Calculated properties

PBEsol ΔSCF on r2SCAN geometries gives a substitutional Se impurity neighboring a substitutional Se impurity (Se(Si)–Se(Si)) in diamond cubic elemental silicon (Fd3̄m) (charge 0, atom: Se with 3 Si at 2.41 to 2.42 Å, part of the defect) (remark: such values missed their lab check, which had only other elements; one k-point can split like atoms by about 0.3 eV; less sure, as charge may have moved towards the hole) a ΔEB(Se 3d) relative to Se_Si (q = 0) of -0.50 eV.
PBEsol ΔSCF on r2SCAN geometries predicts that a Cl-on-Se substitution neighboring a Cl-on-Se substitution (Cl(Se)–Cl(Se)) in 2H-tungsten(IV) selenide (2H polytype, at the measured lattice, charge 0, atom: Se with 3 W at 2.52 to 2.55 Å and 1 Cl at 3.24 Å, 3.2 Å from the defect) (remark: such values missed their lab check, which had only other elements) has an EB(Se 3d) − EB(Se 3d, perfect crystal) of 0.05 eV.